Simulation summary

electron ionization of gaseous ZrCl(OH)3 with neutral loss of ZrCl(OH)2 to leave OH⁺ and 2 free electrons was studied in ωB97M-V//ωB97X-D3(BJ) (remark: not checked against measurements), where its thermochemical threshold energy at 0 K equals 18.36 eV.
Within r2SCAN+rVV10, an inhibitor layer of pyrrole (bound by pyrrole + OH* → C4H4N* + H2O) on a-Al2O3 with a surface OH coverage of 7.2 per nm² (in-plane cell area 1.11 nm², areal density of 0.9 molecules/nm²) (remark: one patch of a glass that a learned potential made; sensitive to the site; the slab has a lower form; this layer may not form) is found to have a highest occupied level of the slab (relative to vacuum) of -5.04 eV and a lowest unoccupied level of the slab (relative to vacuum) of -2.47 eV.
Mo substituting for Ti at the (011) twin boundary in C54 TiSi2 (substituting on the most open Ti site, one solute atom per 1.13 nm², with a the shortest axis and c the longest) was studied in r2SCAN meta-GGA (remark: not checked against measurements), where its segregation energy from a substitutional site in bulk TiSi2 (negative if bound) equals 0.23 eV.
La-doped wurtzite Al0.75Sc0.25N with La on 8.33% of cation sites (film orientation (0001), -3% biaxial strain, single quasi-random Al32Sc12La4N48 supercell, mono-domain) was studied in r2SCAN+rVV10 (remark: not checked against measurements), where its elastic constant C11 equals 292 GPa, its elastic constant C12 equals 167 GPa, its elastic constant C13 equals 122 GPa, its elastic constant C33 equals 274 GPa and its elastic constant C44 equals 65 GPa.
Within HSE06 hybrid DFT, O-substituted wurtzite Ga0.75Sc0.25N (anion-site fraction 12.5%) with compensating cation vacancies (cation-site fraction 4.17%) (0 GPa, Ga34Sc12N42O6 quasirandom supercell, single configuration, one polar domain) (remark: not checked against measurements) is found to have a piezoelectric constant e33 of 1.39 C/m², a piezoelectric constant e31 of -0.40 C/m², a piezoelectric constant e15 of -0.22 C/m² and a piezoelectric constant e31,f of a clamped film of -0.99 C/m².
Within harmonic transition-state theory on RPBE//rev-vdW-DF2, the reaction Ru(acac)2* + O* → Ru(acac)* + CH3C(O)2CHC(CH3)O* on Ru(10-15) (acac: acetylacetonate) (remark: a much lower path may exist) is found to have a log10 of the forward rate constant in s⁻¹ (200 °C, per site at unit coverages) of -14.3, a log10 of the forward rate constant in s⁻¹ (300 °C, per site at unit coverages) of -9.7, a log10 of the forward rate constant in s⁻¹ (400 °C, per site at unit coverages) of -6.4 and a log10 of the backward rate constant in s⁻¹ (300 °C, per site at unit coverages) of -0.7.
Within r2SCAN-D4//ωB97X-D3(BJ), the gas-phase dissociative electron attachment e⁻ + (CF3CO)2O → CF3C(O)OCO⁻ (as loosely held pieces) + CF3 (parent molecule: trifluoroacetic anhydride) (remark: not checked against measurements) is found to have a thermochemical threshold energy at 0 K of -0.32 eV.
the water-solvated dianion C4H2O4²⁻ (singlet; ligand, in any protonation state: maleate) was studied in ωB97M-V/SMD//B3LYP-D4 with no outer waters, where its HOMO energy equals -9.112 eV, its LUMO energy (may be a diffuse state) equals 1.179 eV, its continuum solvation energy equals -893.0 kJ/mol and its dipole moment (about the center of mass) equals 7.71 D.
Within HSE06 on r2SCAN geometries, an In atom (bonded to 6 O; 3.75 Å from the defect) at an O vacancy (charge 0; the missing O was bonded to 4 In; nearest metals In at 1.8 Å, In at 2.2 Å, In at 2.9 Å, In at 3.0 Å and In at 3.1 Å) in In2O3 in the amorphous state (remark: such values missed their lab check, which had only other elements; a learned potential made the glass; it may ionize in a larger cell; includes a lasting rearrangement of the glass) is found to have a quadrupole coupling C_Q of ¹¹⁵In of -168 MHz.
gaseous GaBr3(thf) (name: tribromo(tetrahydrofuran)gallium) was studied in ωB97X-D3(BJ), where its zero-point energy equals 3.356 eV.
the ligand-exchange pathway from Ga(C2H5)3 + SiH2Cl2 to Ga(C2H5)2Cl + SiH2ClCH2CH3 in the gas phase was studied in PBE0-D3(BJ)//ωB97X-D3(BJ) (remark: not checked against measurements), where its activation enthalpy at 298 K (from separated reactants, singlet path) equals 68.6 kJ/mol.
Within r2SCAN meta-GGA, interstitial B in α-quartz SiO2 [P3221] (charge +3, C2 symmetry, local vibrational mode: the 3rd highest of 4, in a phonon gap) (remark: its lab check passed, but had no case like this) is found to have an isotope shift of the harmonic wavenumber (¹⁰B in place of ¹¹B at the defect's B) of 9.7 cm-1.
Ni on In's site in InAl7N8 [Cm] (an ordered alloy, with the pure elements as reservoirs) was studied in HSE06 hybrid DFT (remark: a hybrid suits this metal reservoir poorly; not checked against measurements), where its formation energy with Fermi level in mid gap equals 0.72 eV, its most stable charge with Fermi level in mid gap equals 0.00 e, its formation energy with Fermi level at valence band top (charge +1) equals 0.59 eV, its formation energy with Fermi level at valence band top (charge 0) equals 0.72 eV and its formation energy with Fermi level at valence band top (charge -1) equals 3.00 eV.
The Pt_Al defect in CuAu-I Ga0.5Al0.5As (atomically ordered alloy, each species in equilibrium with its pure elemental phase) was studied in rev-vdW-DF2 with HSE06 band edges (remark: not checked against measurements), where its formation energy with Fermi level in mid gap equals 2.31 eV and its most stable charge with Fermi level in mid gap equals 0.00 e.
An O atom (bonded to 2 In and 1 Zn; 3.10 Å from the defect) at an O vacancy (charge +2; the missing O was bonded to 4 Zn; nearest metals Zn at 2.4 Å, Zn at 2.5 Å, Zn at 2.6 Å, Zn at 2.6 Å and Zn at 3.3 Å) in amorphous InZnO_x (In/Zn = 1/3) was studied in r2SCAN meta-GGA (remark: such values missed their lab check; a learned potential made the glass; includes a lasting rearrangement of the glass), where its quadrupole coupling C_Q of ¹⁷O equals 3.83 MHz and its field-gradient asymmetry η equals 0.29.
gaseous SeF4⁻ (doublet, anion of: selenium tetrafluoride) was studied in ωB97X-D3(BJ), where its Se-F distance (center to ligand) equals 1.875 Å, its smallest F-Se-F angle equals 89 degrees and its largest F-Se-F angle equals 163 degrees.